First-principles data

Zr4PdZn (space group Cmmm)
functional: DFT-r2SCAN
mean absorption cross section per unit volume of a small sphere in water at wavelengths from 700 to 1350 nm: 4.3 μm² per μm³
mean absorption cross section per unit volume of a small sphere in water at wavelengths from 400 to 700 nm: 14.1 μm² per μm³

B3 Be1 K1 N4 (space group Pmma)
functional: DFT-r2SCAN
volume: 13.5 Å³/atom

B1 Na1 O7 P2 (space group Aem2)
functional: r²SCAN+rVV10
net magnetic moment μ: 0.00 Bohr magnetons per atom

Cl1 Ge1 N1 (space group Pca21)
functional: DFT-r2SCAN
electron effective mass: 0.45 m₀

palladium platinum silicide PdPtSi (space group I-4m2)
functional: r²SCAN+rVV10
volumetric mass density: 12.00 g cm⁻³
energy relative to competing phases: 44 meV per atom
cohesive energy per atom: 5.83 eV atom⁻¹
N(EF): 0.31 per eV per atom

hafnium carbodiimide (space group Pbcn)
functional: DFT-r2SCAN
volumetric mass density: 3.80 g cm⁻³
energy relative to competing phases: 25 meV per atom
cohesive energy per atom: 6.45 eV atom⁻¹

calcium yttrium arsenide Ca2Y3As3 (space group I4/mmm)
functional: DFT-r2SCAN
formation energy: -1.32 eV atom⁻¹

C4 O7 Zr2 (space group Cmmm)
functional: r²SCAN+rVV10
min. optical phonon freq.: 24 cm^-1
frequency of the highest optical mode at the Γ point (LO–TO splitting included): 1833 cm^-1
summed width of the hyperbolic frequency windows: 670 cm^-1
lowest IR-active phonon frequency: 139 cm^-1

FeNi2P2 (space group P-4m2), compare: mixture
functional: DFT-PBE
volume per atom (PBE): 12.00 Å³/atom
formation energy ΔEf at the Perdew–Burke–Ernzerhof level: -0.472 eV atom⁻¹

calcium zinc tungsten nitride Ca2ZnWN4 (space group I-4)
functional: r²SCAN with independent particles and HSE06's gap, at long wavelengths
static birefringence Δn (IPA): 0.006
long-wavelength refractive index (IPA): 2.32

B2 C1 Zr2 (space group R-3m)
functional: DFT-r2SCAN
net magnetic moment μ: 0.00 Bohr magnetons per atom

monoclinic gallia
functional: DFT-HSE06
calculated direct gap Eg^dir: 4.26 eV
lab value: smallest direct gap 4.9 eV (β, ARPES)

zinc aluminum tin arsenide ZnAl2SnAs4 (space group I-4)
functional: DFT-r2SCAN
formation energy: -0.44 eV atom⁻¹

Cd1 O7 S1 Tc2 (space group P3m1)
functional: DFT-r2SCAN
volumetric mass density: 3.49 g cm⁻³
energy relative to competing phases: 262 meV per atom
cohesive energy per atom: 4.62 eV atom⁻¹

potassium copper selenide KCuSe (space group P63/mmc)
functional: r²SCAN+rVV10
calculated Kane energy EP of the lowest direct interband transition: 3.73 eV

NaMgPdH6 (space group F-43m)
functional: anisotropic Eliashberg theory in PBEsol
Tc (aniso. Eliashberg): 81.7 K